DFT results

Crystal & Symmetry & Case & Functional & Remark & Result \\
\hline
hexagonal ZnS & - & Zn$_{i}$ defect & DD-RSH-CAM & further charges may be stable & transition level above valence band (+2/+1) 2.54 eV; transition level below conduction band (+2/+1) 1.61 eV; transition level above valence band (+1/0) 3.03 eV; transition level below conduction band (+1/0) 1.12 eV \\
BS$_2$ & P2$_1$/c & Cl$_{S}$ defect, at (0.24, 0.03, 0.27) on a 4e lattice site & HSE06 & - & transition level above valence band (+1/0) 1.04 eV; transition level below conduction band (+1/0) 2.23 eV; transition level above valence band (0/-1) 1.66 eV; transition level below conduction band (0/-1) 1.61 eV \\
NbRbO$_3$ & P4mm & C$_{O}$ defect, Wyckoff site 2c, atomic coordinates 0.5, 0, 0.6 & DD-RSH-CAM & - & transition level above valence band (+4/+3) 3.00 eV; transition level below conduction band (+4/+3) 1.61 eV; transition level above valence band (-1/-2) 3.67 eV; transition level below conduction band (-1/-2) 0.94 eV \\
ordered ZnTe$_{0.5}$Se$_{0.5}$ & P$\bar{4}$m2 & Te$_{Zn}$ defect & r2SCAN+rVV10 with HSE06 band edges & - & transition level above valence band (-1/-2) 1.56 eV; transition level below conduction band (-1/-2) 0.43 eV \\
RTP (RbTiO$_5$P) & - & F$_{O}$ defect, 4a site at (0.22, 0.55, 0.68) & r2SCAN with HSE06 band edges & - & transition level above valence band (+1/0) 3.96 eV; transition level below conduction band (+1/0) 0.83 eV \\
double perovskite ScSr$_2$SbO$_6$ & P2$_1$/c & Va$_{O}$ defect, at (0.31, 0.23, 0.03) on a 4e lattice site & r2SCAN with HSE06 band edges & further charges may be stable & transition level above valence band (+2/+1) 2.59 eV; transition level below conduction band (+2/+1) 3.11 eV; transition level above valence band (+1/0) 2.63 eV; transition level below conduction band (+1/0) 3.08 eV \\
alpha-quartz SiO$_2$ & P3$_2$21 & (As$_{Si}$–Va$_{O}$) defect complex & PBE0 & at or just beyond a band edge in HSE06 & transition level above valence band (-1/-2) 8.17 eV; transition level below conduction band (-1/-2) 0.38 eV \\
WBa$_2$O$_3$F$_4$ & Cc & Va$_{O}$ defect, 4a site at (0.06, 0.41, 0.18) & DD-RSH-CAM & further charges may be stable & transition level above valence band (+2/+1) 4.57 eV; transition level below conduction band (+2/+1) 2.83 eV; transition level above valence band (+1/0) 6.55 eV; transition level below conduction band (+1/0) 0.85 eV \\
ordered Cd$_{0.75}$Zn$_{0.25}$Te & I$\bar{4}$2m & Te$_{Zn}$ defect & r2SCAN+rVV10 with HSE06 band edges & further charges may be stable & transition level above valence band (+2/+1) 0.13 eV; transition level below conduction band (+2/+1) 1.58 eV; transition level above valence band (+1/0) 0.49 eV; transition level below conduction band (+1/0) 1.22 eV; transition level above valence band (0/-2) 1.28 eV; transition level below conduction band (0/-2) 0.43 eV \\
ZnRhF5 & C2/c & Rh on Zn's site & DD-RSH-CAM & - & transition level above valence band (+1/0) 3.54 eV; transition level below conduction band (+1/0) 3.10 eV \\
2H-MoS$_2$ & P6$_3$/mmc & Bi$_{S}$ defect & DD-RSH-CAM & - & transition level above valence band (0/-1) 0.26 eV; transition level below conduction band (0/-1) 1.21 eV \\
Si2N2O & Cmc21 & F on O's site next to F on O's site & r²SCAN & - & transition level above valence band (+2/0) 2.58 eV; transition level above valence band (0/-2) 3.75 eV \\
Sr$_3$O$_5$C & I4/mcm & Y$_{Sr}$ defect, Wyckoff site 8h, x = 0.18, y = 0.68, z = 0 & HSE06 & - & transition level above valence band (+1/0) 5.44 eV; transition level below conduction band (+1/0) 1.15 eV; transition level above valence band (0/-1) 6.29 eV; transition level below conduction band (0/-1) 0.29 eV \\
ZnGaInO$_4$ & P2/m & (Li$_{Zn}$–Va$_{Ga}$) defect complex, modeled as an ordered alloy & r²SCAN & the host may rearrange around Li_Zn–v_Ga(-1); Li_Zn–v_Ga(-3) can rearrange into a lower defect; Li_Zn–v_Ga can rearrange into a lower defect & transition level above valence band (-1/-3) 1.02 eV \\
PtZnF$_6$ & R$\bar{3}$ & In$_{Zn}$ defect & DD-RSH-CAM & further charges may be stable & transition level above valence band (+1/0) 5.12 eV; transition level below conduction band (+1/0) 2.37 eV \\
CdP$_4$ & P2$_1$/c & O$_{P}$ defect, at (0.26, 0.21, 0.75) on a 4e lattice site & DD-RSH-CAM & - & transition level above valence band (+1/-1) 0.37 eV; transition level below conduction band (+1/-1) 0.61 eV \\
La4Bi2O9 & P1 & interstitial Bi & r2SCAN with HSE06 band edges & further charges may be stable & transition level above valence band (+3/+1) 1.35 eV; transition level below conduction band (+3/+1) 2.25 eV; transition level above valence band (+1/-1) 2.24 eV; transition level below conduction band (+1/-1) 1.37 eV \\
SnBeAg$_2$S$_4$ & I$\bar{4}$ & Be$_{Sn}$ defect & HSE06 & further charges may be stable & transition level above valence band (0/-1) 0.47 eV; transition level below conduction band (0/-1) 1.61 eV; transition level above valence band (-1/-2) 0.81 eV; transition level below conduction band (-1/-2) 1.27 eV \\
GaKH$_4$ & Pnma & Ba$_{K}$ defect & HSE06 & - & transition level above valence band (+1/-1) 5.00 eV; transition level below conduction band (+1/-1) 1.24 eV; transition level above valence band (-1/-3) 6.15 eV; transition level below conduction band (-1/-3) 0.09 eV \\
Pr2MoB2O9 & P-1 & F on O's site, site 2i at 0.36 0.06 0.38 & HSE06 & 4f levels left out & transition level above valence band (+1/0) 3.21 eV; transition level below conduction band (+1/0) 1.52 eV \\
AgAlP2S6 & Fdd2 & Br on S's site, site 16b at 0.02 0.24 0.5 & HSE06 & - & transition level above valence band (+1/-1) 1.74 eV; transition level below conduction band (+1/-1) 1.42 eV \\
ordered Mg$_{0.75}$Zn$_{0.25}$O & P4/mmm & N$_{O}$ defect, Wyckoff position 1d (0.5, 0.5, 0.5) & HSE06 & - & transition level above valence band (+1/0) 0.55 eV; transition level below conduction band (+1/0) 3.97 eV; transition level above valence band (0/-1) 1.24 eV; transition level below conduction band (0/-1) 3.28 eV \\
scheelite-type ZnSrF$_4$ & - & Va$_{F}$ defect & HSE06 & further charges may be stable & transition level above valence band (+1/-1) 6.09 eV; transition level below conduction band (+1/-1) 1.51 eV \\
Ca3N2 & R-3c & interstitial Li & HSE06 & - & transition level above valence band (+1/0) 1.70 eV; transition level below conduction band (+1/0) 0.02 eV \\
Na$_2$KP$_3$O$_9$ & P$\bar{1}$ & Va$_{O}$ defect, site multiplicity 2, Wyckoff letter i, coordinates 0.26, 0.58, 0.87 & HSE06 & further charges may be stable; From another starting structure this defect rearranged the whole cell, so a lower form exists, its energies are upper limits, and its levels may be wrong & transition level above valence band (+2/+1) 1.89 eV; transition level below conduction band (+2/+1) 5.27 eV; transition level above valence band (+1/0) 1.91 eV; transition level below conduction band (+1/0) 5.24 eV \\
V$_3$Ba$_5$O$_{12}$F apatite & - & Va$_{O}$ defect, site multiplicity 12, Wyckoff letter i, coordinates 0.09, 0.35, 0.58 & r2SCAN with HSE06 band edges & further charges may be stable & transition level above valence band (+2/+1) 2.84 eV; transition level below conduction band (+2/+1) 2.84 eV; transition level above valence band (+1/0) 3.48 eV; transition level below conduction band (+1/0) 2.20 eV \\
YBO$_2$Se & Cmc2$_1$ & Va$_{Se}$ defect & r2SCAN with HSE06 band edges & further charges may be stable & transition level above valence band (+2/+1) 1.54 eV; transition level below conduction band (+2/+1) 1.74 eV; transition level above valence band (+1/0) 2.47 eV; transition level below conduction band (+1/0) 0.81 eV \\
Al$_3$YN$_4$ & Cm & Va$_{N}$ defect, 2a site at (0.57, 0, 0.27) & DD-RSH-CAM & further charges may be stable & transition level above valence band (+3/+2) 0.94 eV; transition level below conduction band (+3/+2) 3.36 eV; transition level above valence band (+2/+1) 1.87 eV; transition level below conduction band (+2/+1) 2.43 eV; transition level above valence band (+1/0) 3.08 eV; transition level below conduction band (+1/0) 1.22 eV \\
Sr5Ti2N6 & C2/c & Co on Ti's site & HSE06 & - & transition level above valence band (+2/+1) 0.12 eV; transition level below conduction band (+2/+1) 2.47 eV; transition level above valence band (+1/0) 0.55 eV; transition level below conduction band (+1/0) 2.04 eV; transition level above valence band (0/-1) 1.12 eV; transition level below conduction band (0/-1) 1.47 eV \\
Ag2Ga2Se3S & C2 & N on Se's site, site 4c at 0.24 0.24 0.27 & r2SCAN with HSE06 band edges & - & transition level above valence band (0/-1) 0.03 eV; transition level below conduction band (0/-1) 1.62 eV \\
tetragonal perovskite HfSrO$_3$ & - & Ce$_{Sr}$ defect & r2SCAN with HSE06 band edges & The perfect crystal gains by a distortion that a defect or a carrier set off in another calculation, so it is probably unstable at 0 K, and these numbers are for the undistorted form & transition level above valence band (+2/+1) 2.26 eV; transition level below conduction band (+2/+1) 3.47 eV; transition level above valence band (+1/0) 5.28 eV; transition level below conduction band (+1/0) 0.45 eV \\
SnAl$_4$Se$_7$ & Pc & H$_{i}$ defect & r2SCAN+rVV10 with HSE06 band edges & - & transition level above valence band (+1/-1) 1.62 eV; transition level below conduction band (+1/-1) 1.59 eV \\